Computed values

Task: estimate the DFT (r2SCAN) result for an O atom (neighbours In at 2.06 Å (which has 5 O), Zn at 2.13 Å (5 O), In at 2.15 Å (6 O), In at 2.29 Å (7 O)) in amorphous In-Ga-Zn oxide (In:Ga:Zn = 4:1:1) (defect-free, quenched sample 7) (remark: not checked against measurements; a learned potential made the glass).
Answer: initial-state O 1s binding-energy shift (relative to its element's mean in the defect-free film) -0.26 eV